Pd2SeSCl2 (Cm) by r2SCAN+rVV10 -> theoretical Eg 0.73 eV